Computed values

Crystal & Space group & Case & Theory & Remark & Result \\
\hline
Cs2Li2ThSe4 & C2/m & neutral Li-on-Se antisite (3-fold site), 27-atom cell & DD-r2SCANH & - & theoretical E_gap (HOMO-LUMO) 1.535 eV; net μ_spin per cell 1 Bohr magnetons; max. atomic spin moment m_s 0.272 Bohr magnetons \\
Gd2Nb2O7P & P1, #1 & pair in the far arrangement & HISS & doubtful: it includes the strain energy of another functional's geometry & binding energy E_b of the defect pair (negative for attraction) -1.958 eV \\
Ge3NiSr & I4mm, #107 & Co on the Ni site (CoNi), 1 out of 5 & PBEsol & - & substitution energy E_sub 0.25 eV \\
(0 0 1) AuSn surface & Pnma, #62 & 11.1-Å-thick slab & HSE06 & - & E_vac − E_F 4.18 eV \\
Ag12In6Sn & R-3, #148 & neutral In antisite on the Ag site (InAg) (10-fold site), cell size N_atoms = 38 & PBEsol & - & electronic DOS in a window of about ±0.4 eV centered on the Fermi energy 0.288 states/eV per atom \\
(0001) ilmenite O3SnZn surface & - & 9.4-Å-thick slab & r2SCAN & - & VBM depth below vacuum 7.06 eV \\
Cl3IPdRb2 & Amm2, #38 & - & LAK & - & enthalpy of formation -1.63 eV atom⁻¹ \\
V5Si3 & P63/mcm & Nb substituting for V (15-fold site), 1 in 20 & r2SCAN+rVV10 & doubtful: it includes the strain energy of another functional's geometry & substitution energy E_sub -0.27 eV \\
ordered Ga0.6Al0.4As0.8Sb0.2 & Cm, #8 & - & r2SCAN & - & cell parameter a 13.52 Å; b-axis lattice constant 4.081 Å; unit-cell parameter c 9.993 Å \\
(11-20) FrO2Y surface & P6_3/mmc, #194 & 3.5-Å-thick slab & r2SCAN & - & surface energy γ 0.47 J/m2 \\
(0 1 0) AuCoS2 surface & P2/c, #13 & 9.9-Å-thick slab & LDA & - & E_vac − E_F 5.24 eV \\
ordered In0.5Ga0.5P0.75As0.25 & P1, #1 & Al on the Ga site (AlGa) (site 3 of 4), 1 out of 8 & r2SCAN & - & cell parameter a 4.039 Å; b-axis lattice constant 6.998 Å; unit-cell parameter c 13.96 Å; average distance from the dopant site to its 4 nearest neighbors 2.427 Å; relative change in mean atomic volume 0.037 % \\
(0 1 0) AgCu5 surface & Amm2, #38 & 3.9-Å-thick slab & r2SCAN & - & electronic DOS in a window of about ±0.2 eV centered on the Fermi energy 0.281 states/eV per atom \\
ordered Sc0.25In0.25Ga0.5N & C2/m, #12 & neutral vacancy on the Ga sublattice (VGa), cell size N_atoms = 32 & r2SCAN-L & doubtful: the moment doesn't fit the electron count, so bands are partly filled on this k-mesh & net μ_spin per cell 2.586 Bohr magnetons; max. atomic spin moment m_s 0.263 Bohr magnetons \\
chalcopyrite As2MgSi & - & Cr on the Si site (CrSi), 1 out of 16 & WC & - & net μ_spin per cell 2 Bohr magnetons; max. atomic spin moment m_s 2.498 Bohr magnetons \\
(1 1 0) CrMnV2 surface & Fm-3m, #225 & 6.1-Å-thick slab & HSE06 & - & electronic DOS in a window of about ±0.2 eV centered on the Fermi energy 0.771 states/eV per atom \\
Zr6PtPd & I4/mmm & (100) surface, 9.3 Å film & PBEsol & - & surface energy γ 1.77 J/m2 \\
HfO8SiTi2 & Cmmm, #65 & - & HSE06 & - & median optical transition energy 8.574 eV \\
Rb3NbSeTe3 & R3m & neutral Se-on-Te antisite, 32-atom cell, from the pure elements & PET-OMat-S (machine-learned potential) & - & formation energy -0.57 eV \\
Ga9ScY2 & P4/mmm, #123 & neutral vacancy on the Y sublattice (VY), pure-element reservoirs, 48-atom supercell & r2SCAN & - & formation energy 2.96 eV \\
(1 0 0) triclinic S2SbTl surface & - & 8.6-Å-thick slab & HSE06 & - & conduction band minimum below the vacuum level 3.50 eV \\
ordered W0.4Mo0.6S1.2Se0.8 & Cm, #8 & 2D slab, 2-layer slab & r2SCAN+D3(BJ) & - & VBM depth below vacuum 5.39 eV \\
ordered W0.75Mo0.25 & I4/mmm, #139 & - & r2SCAN & - & cell parameter a 4.474 Å; unit-cell parameter c 12.67 Å; crystallographic density D_x 16.96 g/cm³; mean NN distance 2.740 Å; closest atom–atom distance 2.740 Å \\
Mo4C3Si & Pmm2 & - & AM05 & - & electronic DOS in a window of about ±0.4 eV centered on the Fermi energy 0.363 states/eV per atom \\